Calculated properties

F-terminated Si(111) (one F per top-layer Si atom), surface Si atom (bonded to 3 Si, and to Cl of the adsorbate; 1.6 Å below the adsorbate-free surface's top heavy atom) beside reacted BCl3 (split into BCl2F (with F from the slab, with no bond to the surface) and Cl (on Si)), coverage 0.87 per nm²
functional: PBEsol ΔSCF on r2SCAN+rVV10 geometries
remark: its lab check passed, but had no case like this; an idealized termination; other products may be lower
binding energy Eb of the silicon 2p3/2 level with respect to the vacuum level of the surface without adsorbates (calibrated to one measured line): 106.68 eV
Si 2p3/2 CLS relative to the substrate component: 0.62 eV

hydroxylated hexagonal La₂O₃(0001) surface at a coverage of 10.0 OH nm⁻², Si atom (in SiH2; bonded to 2 H, and to 2 O of the surface) of reacted SiH2Cl2 (split into SiH2 (on O) and 2 × Cl (on La)), coverage 0.83 per nm²
functional: PBEsol ΔSCF on r2SCAN+rVV10 geometries
remark: its lab check passed, but had no case like this; one of several forms of this termination; the surface is metastable, as it has a lower form; other products may be lower; a little less sure, as it converged slowly
binding energy Eb of the silicon 2p3/2 level with respect to the vacuum level of the surface without adsorbates (calibrated to one measured line): 106.07 eV